DFT results

formula	case	functional	remark	result
Mn on the Al site at the coincidence interface between Al3Sc(111) and Ti-terminated TiN(111)	solute on an Al site 1.1 Å from the interface, one per 0.87 nm², 1:4 cell match, 0° rotation, TiN strain -3.4% and -3.4%	r2SCAN meta-GGA	not checked against measurements; an idealized interface, with no sites tried inside the TiN	segregation energy relative to a substitutional site in bulk Al3Sc (negative = favorable segregation) 0.36 eV
Co-for-Sc substitution at the CSL interface of Al3Sc(111) and WC-type TaN(0001) (Ta-terminated)	solute on an Sc site 1.4 Å from the interface, one per 0.87 nm², 1:4 cell match, 0° rotation, TaN strain -1.6% and -1.6%	r2SCAN meta-GGA	not checked against measurements; an idealized interface, with no sites tried inside the TaN	segregation energy relative to a substitutional site in bulk Al3Sc (negative = favorable segregation) -0.68 eV
titanium substituted for aluminum at the symmetrical Σ11 (113)[1-10] tilt boundary in Al3Sc with the L1_2 structure	area per solute atom of 1.11 nm²	r2SCAN meta-GGA	not checked against measurements	ΔE_seg for the lowest-energy segregation site, bulk Al3Sc substitutional reference (negative = attractive) -0.29 eV